Calculated properties

anatase TiO2 ((100) film at 0% biaxial strain, space group I41/amd) was studied in r²SCAN+rVV10 (remark: not checked against measurements), where its strain energy relative to the stress-free cell equals 0.0 meV per formula unit and its mean in-plane stress (positive if tensile) equals 0.0 GPa.
An Al–N defect pair (AlZn–NO) in wurtzite zinc oxide (P6$_{3}$mc, No. 186) (charge 0, Cs symmetry, local vibrational mode: the 2nd highest of 9) was studied in r2SCAN, where its share of the mode's kinetic energy (on the defect's Al) equals 0.35, its share of the mode's kinetic energy (on an O 1.81 Å from the defect's Al, the higher in share of 2 such) equals 0.35, its share of the mode's kinetic energy (on an O 1.81 Å from the defect's Al, the lower in share of 2 such) equals 0.19 and its angle of the motion from the c axis (for the defect's Al) equals 84 degrees.
An H atom (of a hydroxyl; nearest O at 1.030 and 1.47 Å; its O has Zn at 1.98 Å (which has 4 O), Zn at 1.99 Å (5 O), In at 2.13 Å (5 O)) at interstitial H (charge +1; as a hydroxyl; nearest metals Zn at 2.4 Å, Zn at 2.5 Å, Zn at 2.6 Å, Ga at 2.6 Å and In at 2.6 Å) in amorphous InGaZnO4 (cooled at 270 K/ps) was studied in HSE06 on r²SCAN geometries (remark: such values missed their lab check, which had only other elements; a learned potential made the glass), where its quadrupole coupling C_Q of ²H equals 0.129 MHz and its field-gradient asymmetry η equals 0.09.
Within ωB97M-V//ωB97X-D3(BJ), the unimolecular decomposition of gaseous Sn(SH)⁺ to SH⁺ and atomic tin (remark: not checked against measurements; an atom's spin-orbit lowering may be too small) is found to have a dissociation energy at 0 K of 6.35 eV.
Within B2GP-PLYP-D3(BJ)//ωB97X-D3(BJ), the gas-phase dissociative ionization e⁻ + InMe2(SiH3) → InMe(SiH3)⁺ + CH3 + 2 e⁻ (remark: not checked against measurements) is found to have a thermochemical threshold energy at 0 K of 8.42 eV.
Within HSE06, a F–N defect pair (FO–NO) in monoclinic zirconia (P2$_{1}$/c, No. 14) (in its lowest form at each charge) (remark: the pair may not be bound; not checked against measurements) is found to have a relaxation volume (charge +3, Fermi level at the valence band top) of 4.7 Å³ and a relaxation volume (charge +3, Fermi level at the conduction band bottom) of 3.0 Å³.
Within r²SCAN ΔSCF on r²SCAN+rVV10 geometries, an S atom (bonded to 2 C) of gaseous diethyl sulfide (Et2S) (isolated molecule) is found to have a core-level S 2p3/2 binding energy (from the vacuum level, calibrated to one measured line) of 168.44 eV, a core-level S 2p3/2 binding-energy shift (relative to S bonded to 2 H in gaseous H2S) of -1.76 eV, an initial-state part of the S 2p3/2 shift (relative to S bonded to 2 H in gaseous H2S) of -0.74 eV and a final-state (screening) part of the S 2p3/2 shift (relative to S bonded to 2 H in gaseous H2S) of -1.02 eV.
one Mo atom on a free-standing h-BN sheet, one layer thick, with a 21.8° grain boundary built from 5-7 dislocation cores with N-N bonds was studied in r²SCAN+rVV10 (remark: not checked against measurements; the highest hop lies on one face, not in the crossing), where its barrier to pass through the sheet from its deepest site equals 2.33 eV.